DFT results

formula & space group & case & theory & remark & result & lab value \\
\hline
AlCu$_3$Ag$_4$ & P3m1, No. 156 & - & r2SCAN & - & length of lattice vector a 2.806 Å; cell parameter along the c axis 17.64 Å & - \\
Zn$_3$Ag$_2$Rh & P4/mmm, No. 123 & - & r2SCAN & - & elastic stiffness coefficient c$_{33}$ 133.5 GPa; elastic stiffness coefficient c$_{44}$ 66.84 GPa; Poisson's ratio ν$_H$ in the Hill approximation 0.333; v$_L$ (polycrystal) 4.340 km/s; shear sound speed (polycrystalline) 2.174 km/s; θ$_D$ from the mean sound velocity 295.6 K & - \\
ilmenite-type magnesium titanate & - & (10-11) facet, d$_{slab}$ = 4.2 Å & r²SCAN+D3(BJ) & - & ionization potential (IP) 5.6 eV & - \\
Li2HfCl6 & R-3 & sheet, 2 layers & HSE06+D3 & - & electron affinity 3.4 eV & - \\
selenium & Pm-3m, No. 221 & (111) facet, d$_{slab}$ = 16.1 Å & vdW-DF3-opt1 & - & surface formation energy 0.6 J/m2 & Se (P3121): mean surface energy 0.291 J/m² (sessile drop) \\
InGd$_3$O$_6$ & Cmc2$_1$, No. 36 & neutral gadolinium self-interstitial, supercell of 40 atoms & SCAN+rVV10 & - & total spin magnetic moment of the cell 90.03 μB; maximum local spin moment 6.833 μB & - \\
MgSnIn4Se8 & R3m & neutral In vacancy (4-fold site), 28-atom cell, from the pure elements & optB88-vdW & doubtful: it includes the strain energy of another functional's geometry & E$_f$ 0.3 eV & - \\
SnAg$_4$Ba$_2$Ge$_3$ & P-4m2, No. 115 & neutral germanium monovacancy (5-fold site), supercell size: 30 atoms, reference: pure elements & r2SCAN & doubtful & E$_f$ 1.0 eV & - \\
Zn$_2$Pd$_5$Mg & I4/mmm, No. 139 & - & PET-OMAD-S (machine-learned potential) & - & polycrystalline shear modulus in the Voigt-Reuss-Hill approximation 51.76 GPa; Young's modulus (Voigt–Reuss–Hill average) 138.9 GPa; elastic stiffness coefficient c$_{11}$ 214.8 GPa; elastic stiffness coefficient c$_{12}$ 90.18 GPa; elastic stiffness coefficient c$_{13}$ 135.2 GPa; elastic stiffness coefficient c$_{33}$ 166.4 GPa & - \\
CmCl$_3$ & P6$_3$/m, No. 176 & (0001) facet, d$_{slab}$ = 10.3 Å & PBEsol & - & maximum local spin moment 6.715 μB & - \\
GaNiYb & Pnma, No. 62 & - & HSE06 & doubtful: it includes the strain energy of another functional's geometry & formation enthalpy -0.4 eV atom⁻¹ & - \\
Sn$_4$CoMn & I422, No. 97 & (100) facet, d$_{slab}$ = 12.9 Å & HSE06 & doubtful: it includes the strain energy of another functional's geometry & surface formation energy 0.7 J/m2 & - \\
HgCs$_2$ClBr$_3$ & Immm, No. 71 & (100) facet, d$_{slab}$ = 13.6 Å & HISS+SOC & - & electron affinity 3.7 eV & - \\
cubic boron nitride & - & fluorine-on-nitrogen substitution, 1 out of 16 & PBEsol & - & theoretical largest energy gap near the Fermi level 2.603 eV; theoretical energy gap between occupied and unoccupied states 0.000 eV & undoped BN (cubic, F-43m): band gap 6.1 eV (single crystal, indirect, absorption onset, reflectance and transmittance) \\
silver fluoride & P6$_3$/mmc, No. 194 & neutral fluorine self-interstitial, supercell of 36 atoms & PBEsol & - & electronic density of states near the Fermi level (within about 0.4 eV) 0.678 states/eV per atom & - \\
Mn6Ga5 & P63/mmc & neutral Ga vacancy (next to 2 Ga and 6 Mn), 44-atom cell, Ga-rich & SevenNet-l3i5 (machine-learned potential) & - & E$_f$ 0.6 eV & - \\
MoWCr$_2$C$_4$ & Pmm2, No. 25 & neutral chromium monovacancy (site 1 of 2), supercell of 32 atoms & SG4 & - & electronic density of states near the Fermi level (within about 0.4 eV) 0.371 states/eV per atom & - \\
rubidium & I4/mmm, No. 139 & (001) facet, d$_{slab}$ = 21.3 Å & HSE06 & - & electronic density of states near the Fermi level (within about 0.2 eV) 0.882 states/eV per atom & - \\
GaTiF$_5$ & C2/c, No. 15 & neutral antisite gallium on the titanium sublattice, supercell of 28 atoms & HSE06 & - & theoretical largest energy gap near the Fermi level 2.756 eV; theoretical energy gap between occupied and unoccupied states 2.075 eV; total spin magnetic moment of the cell 1 μB; maximum local spin moment 0.231 μB & - \\
NbZr$_3$S$_8$ & R-3m, No. 166 & 2D sheet, layer number N = 1 & rVV10 & - & cleavage energy E$_{cl}$ 0.4 J/m2 & - \\
Al$_2$Zn$_2$Ca & - & thin (100)-oriented layer, t ≈ 8 Å, outermost Al atoms replaced with Ge & LDA & doubtful & electronic density of states near the Fermi level (within about 0.2 eV) 0.339 states/eV per atom & - \\
Hf6TiN7 & I4/mmm & Zr substituting for Hf (site 1 of 3), 8.33% Zr & r²SCAN+D3(BJ)-ATM & - & electronic density of states near the Fermi level (within about 0.4 eV) 0.325 states/eV per atom & - \\
Rh$_6$CaGe$_3$Sb & P-6m2, No. 187 & neutral boron interstitial defect, supercell size: 33 atoms, reference: pure elements & PBEsol & - & E$_f$ 1.1 eV & - \\
ZnCaBa & P4/mmm, No. 123 & strontium-on-barium substitution, with 12.5% strontium & LDA & - & electronic density of states near the Fermi level (within about 0.4 eV) 0.841 states/eV per atom & - \\
Y$_2$GeCl$_2$ & R-3m, No. 166 & - & HSE12s & - & theoretical electronic band gap 0.5 eV & - \\
GaSe$_2$ & P-1, No. 2 & 2D sheet, 4L & r²SCAN+D3(BJ) & - & ionization potential (IP) 4.9 eV & - \\
Al$_4$MgSr & P6/mmm, No. 191 & - & LDA & doubtful: it includes the strain energy of another functional's geometry & formation enthalpy -0.1 eV atom⁻¹ & - \\
Mn$_2$Ti & Fd-3m, No. 227 & neutral titanium monovacancy, supercell of 24 atoms & PBEsol & - & electronic density of states near the Fermi level (within about 0.4 eV) 1.316 states/eV per atom; total spin magnetic moment of the cell 0.000 μB; maximum local spin moment 0.000 μB & - \\
CdFrCl$_3$ & Pm-3m, No. 221 & neutral cadmium monovacancy, supercell size: 40 atoms, reference: pure elements & PBEsol & - & E$_f$ 4.5 eV & - \\
SnGa$_8$Fr$_6$ & Cm, No. 8 & two solute atoms far from each other & PET-MAD-S 1.6+D3(BJ) (machine-learned potential) & doubtful & defect–defect interaction energy (negative if attractive) 0.017 eV & - \\
Al$_3$Ir & P6$_3$/mmc, No. 194 & gallium-on-iridium substitution, with 12.5% gallium & PBEsol & doubtful & electronic density of states near the Fermi level (within about 0.4 eV) 0.303 states/eV per atom & - \\
Zr2V3Ir & P63/mmc & neutral Zr vacancy, 36-atom cell, from the pure elements & HSE06 & doubtful: it includes the strain energy of another functional's geometry & E$_f$ 5.5 eV & - \\